* silicon-I, Y at a substitutional site, total spin moment of 0 μB in the +1 charge state and 1 μB in the 0 charge state: HISS (remark: one vibration describes it poorly; from an extrapolated curve; such values missed their lab check) Huang–Rhys factor for lattice relaxation after the charge-state change 0 → +1, evaluated in charge state +1 45